tetragonal polymorph of Hf₀.₅Zr₀.₅O₂ (P42/nmc) with 3.12% of its cation sites taken by Ca and 3.12% by W, stress-free, one quasi-random Hf15Zr15CaWO64 cell | LDA (remark: the same calculation in r2SCAN+rVV10 missed its lab check; linear only in small fields) | mean static permittivity (at fixed strain): 46.4 | lowest principal static permittivity (at fixed strain): 21.8 | middle principal static permittivity (at fixed strain): 51.8 | highest principal static permittivity (at fixed strain): 65.5
Si-site vacancy in the interface region of Al₂O₃ on a 4H-SiC(0001) substrate, 5.9 Å into the 4H-SiC from interface 1, the Si face, (0001), of 4H-SiC against Al2O3, at a site bonded to 4 C | HSE06 (remark: one site in one model; the defect moves or rebonds away from this site) | net spin moment (charge state 0): 2 μB | shortest distance across the vacancy, C-C (charge state 0): 1.57 Å | largest Hirshfeld spin of one atom, on C (charge state 0): 0.48 μB
gas-phase reaction Ta(CH₃)₂(NH₂)Cl₂ + NH₃ → Ta(CH₃)(NH₂)₂Cl₂ + CH₄ | transition-state theory with Eckart tunneling on PBE0-D3(BJ)//ωB97X-D3(BJ) (remark: the same calculation in ωB97M-V missed its lab check on rates) | log10 of the rate constant in cm³ molecule⁻¹ s⁻¹ (100 °C, high-pressure limit): -20.7 | log10 of the rate constant in cm³ molecule⁻¹ s⁻¹ (200 °C, high-pressure limit): -19.4 | log10 of the rate constant in cm³ molecule⁻¹ s⁻¹ (300 °C, high-pressure limit): -18.4 | log10 of the rate constant in cm³ molecule⁻¹ s⁻¹ (400 °C, high-pressure limit): -17.7
α-quartz SiO2 (P3221), C on Si's site next to interstitial K, charge 0, spin 1/2, about C1 symmetry, nucleus: O with 1 C at 1.38 Å, 1 Si at 1.64 Å and 1 K at 2.80 Å, 1.38 Å from the atom with the most spin | DD-PBE0 on HSE06 geometries | isotropic ¹⁷O hyperfine coupling a: -10.7 MHz | axial ¹⁷O hyperfine coupling b (A∥ = a + 2b): -16.8 MHz | quadrupole coupling eQVzz/h of ¹⁷O: -9.35 MHz | net spin on the atom (in its Voronoi cell): 0.084 electrons
gaseous Ta(NtBu)H3, name: (tert-butylimido)trihydridotantalum | binary-encounter-Bethe (BEB) theory on G0W0 levels//ωB97X-D3(BJ) (remark: not checked against measurements) | total electron-impact ionization cross section at 70 eV: 20.4 Å² | total electron-impact ionization cross section at 100 eV: 19.7 Å² | total electron-impact ionization cross section at 200 eV: 15.4 Å² | total electron-impact ionization cross section at 500 eV: 8.92 Å² | total electron-impact ionization cross section at 1000 eV: 5.39 Å²
GaSb (F-43m) with P replacing 3.12% of the Sb atoms (5.5×10²⁰ cm⁻³), periodic array of neutral dopants, at the undoped r2SCAN+rVV10 lattice, no spin-orbit coupling | r2SCAN (remark: not checked against measurements) | band velocity relative to the undoped band's (corrected for the array's band folding, conduction band, at the level that one electron per dopant would reach): 0.97 | spectral weight kept by the unfolded band (conduction band, at the level that one electron per dopant would reach): 89 % | share of the band on P (conduction band, at the level that one electron per dopant would reach): 3.2 % | share of the band on the replaced atom before doping (conduction band, at the level that one electron per dopant would reach): 1.6 %
gaseous AlMe(NH2)2, name: diamido(methyl)aluminium | G0W0@ωB97X-D3(BJ)//ωB97X-D3(BJ) (remark: not checked against measurements) | binding energy of occupied level 2 (counted from the highest, with levels of like energy grouped): 10.2 eV | binding energy of occupied level 3 (counted from the highest, with levels of like energy grouped): 10.8 eV | binding energy of occupied level 4 (counted from the highest, with levels of like energy grouped): 13.2 eV | binding energy of occupied level 5 (counted from the highest, with levels of like energy grouped): 13.8 eV | binding energy of occupied level 6 (counted from the highest, with levels of like energy grouped): 13.9 eV | binding energy of occupied level 7 (counted from the highest, with levels of like energy grouped): 15.2 eV
formation of 2 NH₂* from N₂H₄* on Ru(0001) at a precoverage of 9.8 CO nm⁻², 1.02 nm² cell | RPBE//rev-vdW-DF2 (remark: not checked against measurements) | reaction energy (each species adsorbed separately): -1.04 eV
amorphous phase of In-Ga-Zn-O with 1:4:1 cation stoichiometry, O atom (bonded to 1 In and 2 Ga; 3.23 Å from the defect) at an O vacancy (charge +2; the missing O was bonded to 2 Ga and 1 Zn; nearest metals Ga at 2.2 Å, Zn at 2.5 Å, Ga at 2.9 Å, Ga at 3.0 Å and Ga at 3.2 Å) | LAK on r2SCAN geometries (remark: such values missed their lab check; a learned potential made the glass; includes a lasting rearrangement of the glass; the sign means little, as η is near 1) | quadrupole coupling C_Q of ¹⁷O: -3.21 MHz
amorphous phase of In-Ga-Zn-O with 2:1:3 cation stoichiometry, O atom (bonded to 3 In and 1 Zn; 3.17 Å from the defect) at an O vacancy holding one H (charge +1; as H on metal; the missing O was bonded to 3 In and 1 Zn; nearest metals In at 2.0 Å, Zn at 2.3 Å, In at 2.4 Å, In at 2.5 Å and Zn at 2.8 Å) | r2SCAN (remark: such values missed their lab check; a learned potential made the glass) | quadrupole coupling C_Q of ¹⁷O: 2.63 MHz | field-gradient asymmetry η: 0.34
Cu(hfac)(cod) adsorbed on Al-terminated θ-CuAl2(001) precovered with 21.9 Cu per nm², 1.83 nm² cell, cod: 1,5-cyclooctadiene, hfac: hexafluoroacetylacetonate | rev-vdW-DF2 (remark: this method missed its lab check on clean surfaces; the surface itself rearranges; the layer rearranges into a lower form than its reference; an adsorbed state may be short-lived; it may split as it lands; the layer is metastable) | adsorption energy (negative if bound): -2.08 eV
monoclinic HfO₂, substitutional Al on the Hf site neighboring substitutional Nb on the Hf site, charge +1, spin 1/2, about C1 symmetry | HSE06 (remark: a lower, rearranged state exists) | net spin on all the Al atoms: -0.01 electrons | net spin on all the Hf atoms: -0.02 electrons | net spin on all the Nb atoms: 0.00 electrons | net spin on all the O atoms: 1.03 electrons
amorphous In-Zn oxide (In:Zn = 5:1), O atom (bonded to 4 In; 3.46 Å from the defect) at an O vacancy (charge 0; the missing O was bonded to 4 In; nearest metals In at 1.9 Å, In at 1.9 Å, In at 2.3 Å, In at 2.4 Å and In at 3.8 Å) | HSE06 on r2SCAN geometries (remark: such values missed their lab check; a learned potential made the glass; it may ionize in a larger cell) | quadrupole coupling C_Q of ¹⁷O: 2.96 MHz
amorphous phase of In-Ga-Zn-O with 10:1:1 cation stoichiometry, metal atom (of those within 4 Å) whose 1s level changes most at an O vacancy (charge +2) | HSE06 ΔSCF on r2SCAN geometries (remark: not checked against measurements; a learned potential made the glass; without the cell's charged background, about 0.2 eV higher per unit of positive charge; some sites aren't minima in HSE06; some sites include a lasting rearrangement of the glass) | core-level Zn 2p binding-energy shift (relative to its element's mean in the defect-free film, lowest of 5 sites where that is Zn): 0.03 eV | core-level Zn 2p binding-energy shift (relative to its element's mean in the defect-free film, highest of 5 sites where that is Zn): 0.69 eV
InGaZnO₄ (amorphous, OH coverage 6.9 nm⁻²), reaction O-ZnMe* + H2O → O-Zn(OH)* + CH4 (co-reactant's ligand exchange; following O-H* + ZnMe2 → O-ZnMe* + CH4; the grafted Zn is bonded to two O of the surface), 1.16 nm² cell | r2SCAN+rVV10 (remark: one patch of a glass that a learned potential made) | highest occupied level of the slab (after the step, with any gaseous product gone, relative to vacuum): -5.30 eV | lowest unoccupied level of the slab (after the step, with any gaseous product gone, relative to vacuum): -3.47 eV | change in the cell's outward dipole (after the step, with any gaseous product gone, from the surface before the step): 0.53 e Å
tetragonal P42/nmc ZrO₂ co-doped with Al on 6.25% of cation sites and H on 3.12% of anion sites, stress-free, one quasi-random Zr30Al2O62H2 cell | r2SCAN+rVV10 | effective coordination number of Al: 4.0 | mean bond length of Al: 1.819 Å | effective coordination number of Zr: 6.5 | mean bond length of Zr: 2.141 Å | effective coordination number of O: 3.1 | mean bond length of O: 2.113 Å
clean GaN(101̄0) surface with one substitutional magnesium atom at the nearest like top-layer site not directly bonded to the reacting site, reaction NH3(g) → NH2* + H* (dissociative adsorption; NH2 goes to the Ga atom and H to the N atom) at two bonded surface atoms (bare Ga and bare N), 1.32 nm² cell | transition-state theory on rev-vdW-DF2//r2SCAN+rVV10 (remark: r2SCAN+rVV10 missed its lab check on barriers) | log10 of the rate of crossing the barrier in s⁻¹ (from the gas at 1 Torr, per free site, 1100 °C): 4.7
the gas-phase oxidative addition IrH(PF3)3 + CH3CH2I → IrH(C2H5)I(PF3)3 | r2SCAN-D4//ωB97X-D3(BJ) (remark: the same calculation in ωB97M-V missed its lab check on activation energies; backside and radical paths weren't searched) | activation enthalpy at 298 K (from separated reactants, singlet path): 52.7 kJ/mol
Ta5N6 (P63/mcm), F trapped at a vacancy of N | RPBE on rescaled r2SCAN geometries (remark: not checked against measurements; the real crystal is probably full of vacancies, unlike this ideal one) | log10 of the vacancies per host atom needed to trap half of the F (100 °C): -37.1 | log10 of the vacancies per host atom needed to trap half of the F (400 °C): -20.8 | log10 of the vacancies per host atom needed to trap half of the F (800 °C): -13.3
HfO₂:Tm (Pca2₁, 6.25% cation-site substitution, 1.56% of O sites vacant for charge balance), stress-free, one quasi-random Hf30Tm2O63 cell | HSE06 (remark: not checked against measurements) | mean optical permittivity: 4.36
Si(SiH₃)(OH)₂-H + H₂O₂ + HF reaction in water oxidizing the Si-H bond (silicon cluster model), 3 further explicit waters, etchant at 1 mol/L, its parts already together, multistep oxidation | r2SCAN-D4/SMD//B3LYP-D4 (remark: this method missed its lab check) | Gibbs energy of the reactant complex relative to the separated reactants (25 °C): 5.2 kJ/mol | Gibbs energy of the first transition state relative to the separated reactants (Si-O forms and 2 H transfers, 25 °C): 48.2 kJ/mol | Gibbs energy of the intermediate relative to the separated reactants (adduct, 25 °C): 48.2 kJ/mol | Gibbs energy of the second transition state relative to the separated reactants (H-O forms, Si-H breaks, O-O breaks and 2 H transfers, 25 °C): 51.8 kJ/mol | Gibbs energy of the product complex relative to the separated reactants (25 °C): -462.7 kJ/mol
interstitial Co in amorphous La₂O₃, Fermi level at mid-gap | DD-PBE0 on r2SCAN geometries (remark: not checked against measurements; a learned potential made the glass) | most stable charge state: 2 e
bare CoSi₂(111) slab whose topmost trilayer is Si–Co–Si, surface Co atom (bonded to 7 Si, and to Cl of the adsorbate; 0.5 Å below the adsorbate-free surface's top heavy atom; one of 2 alike) beside reacted SnCl4 (split into Cl2Sn (on Co and Si) and 2 × Cl (on Co and Si)), coverage 0.91 per nm² | r2SCAN on r2SCAN+rVV10 geometries (remark: other products may be lower) | Bader charge of Co (ground state): -0.87 e | Bader charge of Co (with the core hole, counting its charge): -0.59 e | range of the initial-state Co 2p3/2 shifts over the like atoms (highest less lowest): 0.06 eV
BCl₃ on hydroxyl-covered α-Al₂O₃ (0001) with μ1-OH and bridging OH densities of 5.1 and 5.1 nm⁻², respectively, coverage 0.73 per nm², reacted: split into BCl2 (on O) and Cl (on Al), 1 B-Cl bond opened | r2SCAN+rVV10 (remark: not checked against measurements; other products may be lower) | reactive adsorption energy from the gas (negative if exothermic): -2.27 eV